Computed values

1. a-InGaZnO (In:Ga:Zn = 1:3:2), O atom (bonded to 2 In, 1 Ga and 1 Zn; 3.76 Å from the defect) at interstitial H (charge -1; as a hydroxyl; nearest metals Ga at 2.4 Å, In at 2.7 Å, In at 2.8 Å, Ga at 3.1 Å and Zn at 3.4 Å): LAK on r2SCAN geometries (remark: such values missed their lab check; a learned potential made the glass; metals trap two of the electrons, and in HSE06 such forms are almost never as stable as charge +1; the sign means little, as η is near 1) nuclear quadrupole coupling constant C_Q of ¹⁷O -4.21 MHz
2. hexagonal ruthenium (Ru) (P63/mmc, No. 194), self-supporting film (orientation (11-20), thickness 0.95 nm), 7 monolayers, 300 K, transport along [0001]: r2SCAN meta-GGA (remark: not checked against measurements; magnetic here, unlike the bulk, perhaps spuriously; functionals differ widely on its moments) G_ball/W (ΔEF = -0.2 eV) 12.5 G₀/nm, G_ball/W (ΔEF = -0.1 eV) 13.4 G₀/nm, G_ball/W (ΔEF = +0.1 eV) 13.6 G₀/nm, G_ball/W (ΔEF = +0.2 eV) 13.7 G₀/nm
3. bare copper(111), reaction Ru(tmm)(CO)3 → Ru(tmm)(CO)2* + CO* (Ru(tmm)(CO)3 = tricarbonyl(trimethylenemethane)ruthenium) at a full inhibitor layer of CF3COOH (bound by CF3COOH → C2O2F3* + ½ H2; 6.1 per nm²), less one molecule per cell,, 1.48 nm² surface unit cell: r2SCAN+rVV10 (remark: a surface atom is drawn up, over an unknown barrier; an unconfirmed saddle; the inhibitors move aside, over an unknown barrier) dTS(Ru–C), reacting atoms 2.78 Å, dTS(C–Cu), reacting atoms 1.80 Å
4. the gas-phase protolysis Co(CH2CHCH2)(CO)3 + N2H4 → Co(NH2NH)(CO)3 + CH3CHCH2: PBE0-D3(BJ)//ωB97X-D3(BJ) (remark: the same calculation in ωB97M-V missed its lab check on activation energies) enthalpic barrier at 298 K from infinitely separated reactants along the singlet reaction path 81.7 kJ/mol
5. hydroxylated alpha-phase Al2O3 (0001) with 15.3 × 10¹⁴ bridging OH groups per cm², C atom (in C6H17HfN2O; bonded to 3 H and C; one of 2 alike) of the adsorbed product of the step O-Hf(NEtMe)3* + H2O → O-Hf(NEtMe)2(OH)* + HNEtMe (earlier: Hf(NEtMe)4 binds at O-H and loses NEtMe as HNEtMe), areal coverage of 0.73 per square nanometer: r2SCAN ΔSCF on r2SCAN+rVV10 geometries (remark: its lab check passed, but had no case like this; the product may have lower forms) C 1s binding energy (referenced to the vacuum level of the adsorbate-free surface, calibrated to one measured line) 288.76 eV
6. single Mo adatom on W_1ML/Mo(110) (pseudomorphic): r2SCAN+rVV10 (remark: not checked against measurements; the added element's arrangement is assumed) Ed (hopping, easiest direction) 0.771 eV
7. gas-phase dissociative ionization e⁻ + Te(SiMe3) → Te + SiMe3⁺ + 2 e⁻: ωB97M-V//ωB97X-D3(BJ) (remark: not checked against measurements) thermodynamic threshold (T = 0 K) 9.02 eV
8. gaseous RuMeF2, name: difluoro(methyl)ruthenium: r2SCAN-D4//ωB97X-D3(BJ) (remark: not checked against measurements; a ground state's spin is unsure) adiabatic IE 9.29 eV